First-principles data

Rb2NaHoF6 (Fm-3m) by r²SCAN+rVV10 => heat of formation -3.6 eV/atom
BeNiTmB (P212121, #19) by GGA-PBE => heat of formation -0.4 eV/atom
MnPaSi3 (I4mm, #107) by r²SCAN => heat of formation -0.4 eV/atom
NaCo2S2 (P-3m1) by r²SCAN => heat of formation -0.6 eV/atom
KBaFe2O4 (I-4) by r²SCAN => heat of formation -1.9 eV/atom
MgLi2Br4 (Cmmm, #65) by r²SCAN => heat of formation -1.7 eV/atom
GaY3O6 (Cmc21, #36) by HSE06 => heat of formation -3.3 eV/atom
SnNi2Hf2 (P-3m1, #164) by r²SCAN => heat of formation -0.4 eV/atom
InAuCa (Pnma, #62) by GGA-PBE => heat of formation -0.7 eV/atom
HfScAsTe (R3m, #160) by r²SCAN => heat of formation -1.2 eV/atom
BiLaOS2 (P4/nmm, #129) by r²SCAN+rVV10 => heat of formation -2.0 eV/atom
VTa5Se3 (Pmmn, #59), no spin by r²SCAN+rVV10 => heat of formation -0.5 eV/atom
Au4Mn (I4/m, #87) by r²SCAN => heat of formation -0.2 eV/atom
Fe8Ge3O16 (P1, #1) by r²SCAN+U => heat of formation -1.7 eV/atom
Al2BiYO6 (Pmc21, #26) by r²SCAN => heat of formation -2.9 eV/atom
In2AuAgSe4 (Pc, #7) by r²SCAN+rVV10 => heat of formation -0.4 eV/atom